Simulation summary

B3LYP-D4/C-PCM gives the intermediate in the aqueous cleavage of the Ga-P bond of Ga(OH)2(H2O)-PH2 (a cluster model of GaP) by water (3 further explicit waters, in pure water, hydrolysis; at this point: with the bond whole and no new group other than water on the metal) a Ga-P bond distance (bond to the leaving group) of 2.804 Å.
B3LYP-D4/C-PCM gives the first transition state in the aqueous cleavage of the Ga-P bond of Ga(OH)2(H2O)-PH2 (a cluster model of GaP) by OH⁻ (2 further explicit waters, etchant at 1 mol/L, hydrolysis; at this point: Ga-O forms and Ga-P breaks) a Ga-P bond distance (bond to the leaving group) of 3.252 Å, a magnitude of the imaginary wavenumber of 114 cm^-1, a forming Ga–O bond distance of 1.995 Å and an angle θ between the incipient bond and the bond to the leaving group (LG) of 72 deg.
B3LYP-D4/C-PCM predicts that the intermediate in the aqueous cleavage of the Ga-P bond of GaCl2(H2O)-PH2 (a cluster model of GaP) by water (3 further explicit waters, in pure water, hydrolysis; at this point: with the bond whole and no new group other than water on the metal) has a Ga-P bond distance (bond to the leaving group) of 2.625 Å.
B3LYP-D4/C-PCM predicts that the third TS of the aqueous Ga(OH)2(H2O)-PH2 + HF reaction (Ga-P bond-breaking pathway, cluster model of GaP) (no further explicit waters, etchant at 1 mol/L, a path on which the metal first binds the new group; at this point: Ga-P breaks) has a Ga-P bond distance (bond to the leaving group) of 2.638 Å and a magnitude of the imaginary wavenumber of 52 cm^-1.
B3LYP-D4/C-PCM gives the 2nd TS of Ga-P scission in GaP wet etching (etchant HF, water solvent, cluster model GaCl2(H2O)-PH2) (3 further explicit waters, etchant at 1 mol/L, a path on which the metal first binds the new group; at this point: H transfer) a Ga-P bond distance (bond to the leaving group) of 2.352 Å and a magnitude of the imaginary wavenumber of 964 cm^-1.
B3LYP-D4/C-PCM gives the intermediate in the aqueous cleavage of the Ga-P bond of GaCl2(H2O)-PH2 (a cluster model of GaP) by acid hydrolysis with H3O⁺ (3 further explicit waters, etchant at 1 mol/L, hydrolysis; at this point: with the bond whole and no new group other than water on the metal) a Ga-P bond distance (bond to the leaving group) of 2.541 Å.
B3LYP-D4/C-PCM predicts that the second intermediate in the aqueous cleavage of the Ga-P bond of Ga(OH)2(H2O)-PH2 (a cluster model of GaP) by acetic acid (3 further explicit waters, etchant at 1 mol/L, a path on which the metal first binds the new group; at this point: with the bond whole and a new group other than water on the metal) has a Ga-P bond distance (bond to the leaving group) of 2.630 Å.
B3LYP-D4/C-PCM gives the first transition state in the aqueous cleavage of the Ga-P bond of Ga(OH)2(H2O)-PH2 (a cluster model of GaP) by acetic acid (3 further explicit waters, etchant at 1 mol/L, a path on which the metal first binds the new group; at this point: Ga-O forms) a Ga-P bond distance (bond to the leaving group) of 2.324 Å, a magnitude of the imaginary wavenumber of 107 cm^-1, a forming Ga–O bond distance of 2.674 Å and an angle θ between the incipient bond and the bond to the leaving group (LG) of 84 deg.
B3LYP-D4/C-PCM gives the second transition state in the aqueous oxidation of the Ga-P bond of Ga(OH)2(H2O)-PH2 (a cluster model of GaP) by HO2⁻ (3 further explicit waters, etchant at 1 mol/L, multistep oxidation; at this point: 2 H transfers) a Ga-P bond distance (bond to the leaving group) of 2.436 Å and a magnitude of the imaginary wavenumber of 628 cm^-1.
B3LYP-D4/C-PCM gives Int2 (Ga(OH)2(H2O)-PH2 + HF, Ga–P cleavage, GaP cluster model, aq.) (4 further explicit waters, etchant at 1 mol/L, a path on which the metal first binds the new group; at this point: with the bond whole and a new group other than water on the metal) a Ga-P bond distance (bond to the leaving group) of 2.712 Å, a Ga–F bond distance (new bond) of 1.842 Å and an angle subtended at the central atom by the added group and the leaving group of 83 deg.